Simulation summary

Task: estimate the DFT-r2SCAN result for V$_\text{Zn}$[0] in rhombohedral MgZnSeS (No. 160) (Zn-rich conditions).
Answer: formation energy 4.3 eV

Task: estimate the DFT-r2SCAN result for the (0001) surface plane of hexagonal HfMn$_{6}$Sn$_{6}$ (No. 191) (terminated by half a layer of Sn over Sn).
Answer: outer atoms move out from slab middle (Sn) 0.05 Å

Task: estimate the r2SCAN+rVV10 result for the (100) surface plane of monoclinic Ba$_{2}$Mg$_{2}$P$_{3}$ (No. 12) (terminated by Ba over P, from the bulk band edges).
Answer: electron affinity 1.4 eV

Q: What does r2SCAN+rVV10 give for the (001) surface plane of monoclinic Mg$_{2}$Sn$_{2}$AsP$_{3}$ (No. 5) (terminated by half a layer of As over Mg)?
A: The surface energy is 0.9 J/m².